Computed values

## GaTeY2(10-10) (space group R-3m, No. 166), slab thickness = 9.3 Å
r2SCAN meta-GGA results
E_surf: 1.1 J/m²

## Fe4RuV5 (space group P4/mmm, No. 123)
GGA-PBEsol results
enthalpy of formation: -0.2 eV/atom